tetragonal Sr₂Ca₂P₂O (I4/mmm) by r2SCAN meta-GGA -> average volume per atom 23.5 Å^3/atom
Rb2PbO2 (P-1) by r²SCAN+rVV10 -> average volume per atom 24.5 Å^3/atom
U3Co2Si7 (Cmmm) by r2SCAN meta-GGA -> average volume per atom 16.4 Å^3/atom
orthorhombic Hf₃Nb₂B₆ (Cmmm) by r2SCAN meta-GGA -> average volume per atom 11.5 Å^3/atom